Computed values

We ran LDA on monoclinic Au2SbTe (Cm) and found that its density of states within about 0.4 eV of the Fermi energy is 0.440 states/eV per atom.
When monoclinic Ca2NbO3 (C2/m) is calculated with HSEsol (remark: doubtful: a missing or small moment may come from starting with too little spin, or none), the density of states within about 0.4 eV of the Fermi energy is 0.192 states/eV per atom.
We ran r²SCAN on In2BN2As (P3m1) and found that its density of states within about 0.4 eV of the Fermi energy is 0.124 states/eV per atom.
When rhombohedral BiO12Y6 (R-3) (uniaxial strain ∥ [0001]: -2.4%, transverse dimensions constant) is calculated with r²SCAN-L, the density of states within about 0.4 eV of the Fermi energy is 0.581 states/eV per atom.
We ran LDA on orthorhombic AlMg (Pmmm) and found that its density of states within about 0.4 eV of the Fermi energy is 0.412 states/eV per atom, its intraband plasma frequency ω_p (isotropic average) is 9.604 eV and its orientation-averaged ρλ product is 7.198 10⁻¹⁶ Ω m².
We ran HSE06 on tetragonal BiZnZr (P4/nmm) and found that its density of states within about 0.4 eV of the Fermi energy is 0.387 states/eV per atom.
We ran PBEsol on orthorhombic AuCuHfZr (Cmm2) (remark: doubtful: it relaxed to a cell whose proportions differ from the given one's by over 8%) and found that its density of states within about 0.4 eV of the Fermi energy is 0.528 states/eV per atom and its ω_max(Γ) of the simulation cell is 207.6 cm-1.
When monoclinic Co10NbTa (C2/m) is calculated with PBEsol+SOC, the density of states within about 0.4 eV of the Fermi energy is 1.130 states/eV per atom, the highest spin moment of any atom is 1.321 Bohr magnetons and the magnitude of the largest atomic orbital magnetic moment is 0.063 Bohr magnetons.
When YMgB4 (P6/mmm) (1 + 1 superlattice) is calculated with r²SCAN+SOC, the density of states within about 0.4 eV of the Fermi energy is 0.261 states/eV per atom, the intraband plasma frequency ω_p (isotropic average) is 4.078 eV, the basal-plane Drude plasma energy ħω_p is 4.461 eV, the bare c-axis plasma frequency ω_p,c is 3.179 eV, the orientation-averaged ρλ product is 17.45 10⁻¹⁶ Ω m² and the in-plane ρλ product is 14.85 10⁻¹⁶ Ω m².
When Mg2Y6Ga3Si (I4mm) is calculated with MS-B86bl, the density of states within about 0.4 eV of the Fermi energy is 0.646 states/eV per atom and the formation energy referenced to the P4/mmm phases of MgY3Ga2 and MgY3Si2 is -2.213 meV per atom.
When tetragonal CoCu10Ni (I4/mmm) (keeping the Ir10CoNi lattice) is calculated with r²SCAN, the density of states within about 0.4 eV of the Fermi energy is 0.470 states/eV per atom, the spin polarization near the Fermi level is -30.43 % and the highest spin moment of any atom is 2.231 Bohr magnetons.
When SrPtNi (Imma) is calculated with r²SCAN+rVV10, the density of states within about 0.4 eV of the Fermi energy is 0.653 states/eV per atom.
When fluorite-type LaH2 (Fm-3m) is calculated with HSE06, the density of states within about 0.4 eV of the Fermi energy is 0.245 states/eV per atom.
When Ti4B3C (Cm) is calculated with BLYP, the density of states within about 0.4 eV of the Fermi energy is 0.524 states/eV per atom.
We ran SOGGA on monoclinic AgAl6CuTi4 (C2/m) and found that its density of states within about 0.4 eV of the Fermi energy is 0.524 states/eV per atom and its formation energy referenced to the Cmmm phases of Ti2AgAl3 and Ti2CuAl3 is 4.861 meV per atom.
When cubic Ir3V (Pm-3m) is calculated with WC, the density of states within about 0.4 eV of the Fermi energy is 0.673 states/eV per atom.
When monoclinic HfP6Y3Zr2 (C2/m) is calculated with vdW-DF-cx, the density of states within about 0.4 eV of the Fermi energy is 0.370 states/eV per atom.
When BaSrMg2Si2 (P4mm) is calculated with r²SCAN, the density of states within about 0.4 eV of the Fermi energy is 0.098 states/eV per atom.
We ran N12 on monoclinic Ag8Au2InSn (Cm) and found that its density of states within about 0.4 eV of the Fermi energy is 0.275 states/eV per atom and its formation energy referenced to the Amm2 phases of AuAg4Sn and AuAg4In is 0.044 meV per atom.
When Ru3Pt (Pm-3m) is calculated with PBEsol, the density of states within about 0.4 eV of the Fermi energy is 1.023 states/eV per atom, the G_Hill is 209.0 GPa, the Young's modulus E in the Hill approximation is 519.0 GPa, the ω_max(Γ) of the simulation cell is 188.7 cm-1, the Poisson's ratio ν_H in the Hill approximation is 0.242 and the longitudinal wave speed c_L in a polycrystal is 6.378 km/s.
We ran r²SCAN on monoclinic MoNi2Ru (C2/m) and found that its density of states within about 0.4 eV of the Fermi energy is 0.898 states/eV per atom and its ω_max(Γ) of the simulation cell is 252.3 cm-1.
We ran AM05 on tetragonal NbSi4Ti4V (P4/m) and found that its density of states within about 0.4 eV of the Fermi energy is 0.560 states/eV per atom and its formation energy referenced to the P4/mbm phases of Ti2NbSi2 and Ti2VSi2 is 6.982 meV per atom.
When SrCaPt2Ge2Si4 (Amm2) is calculated with r²SCAN, the density of states within about 0.4 eV of the Fermi energy is 0.284 states/eV per atom, the ω_max(Γ) of the simulation cell is 415.1 cm-1 and the formation energy referenced to the I4mm phases of CaPtGeSi2 and SrPtGeSi2 is 2.602 meV per atom.
When monoclinic PSe2Zr2 (C2/m) is calculated with rVV10, the density of states within about 0.4 eV of the Fermi energy is 0.340 states/eV per atom and the ω_max(Γ) of the simulation cell is 353.6 cm-1.